Simulation summary

According to r2SCAN, SbAsBi6 [R3m] has a theoretical bandgap energy of 0.00 eV.

At the PBEsol level, CsAlS2 (cesium aluminum sulfide) [Ama2, no. 40] shows a lowest Γ-point phonon frequency excluding acoustic modes (imaginary reported as negative) of 27.74 cm⁻¹, a direction-averaged optical dielectric constant of 3.307 and an isotropically averaged refractive index n(λ → ∞) of 1.819.

According to PBEsol, RbAu3Te2 (rubidium gold telluride) [P-3m1, no. 164] has a cell volume per atom of 31.9 Å³/atom.

At the PET-OMAD-S (machine-learned potential) level, TiTaGe [P4/nmm] shows a cell volume per atom of 16.7 Å³/atom.